DFT-PBEsol predicts that AlGe [Cmc21, No. 36] has a DOS near EF (about ±0.2 eV) of 0.156 states/eV per atom, a ⟨vF⟩ of 10.69 10⁵ m/s, a direction-averaged ωp of 5.312 eV and a bulk resistivity × MFP, directional mean of 24.95 10⁻¹⁶ Ω m².

DFT (LDA) predicts that ordered TaW0.5Mo0.5N2 [P3m1, No. 156] has a DOS near EF (about ±0.2 eV) of 0.321 states/eV per atom.

DFT-PBEsol predicts that Mg2AgZn2Hg [C2/m, No. 12] ((001) biaxial strain, ε = +1.5%) has a maximum first-shell Mg–neighbour separation r_max of 3.328 angstrom and a lattice strain Δd/d0 of the (001) planes of -0.974 %.

DFT (LDA) predicts that Ca2BiBr [R-3m, No. 166] (+1% uniaxial strain parallel to [0001]) has a frequency of the lowest Γ-point optical mode (negative values denote imaginary frequencies) of 50.14 cm-1.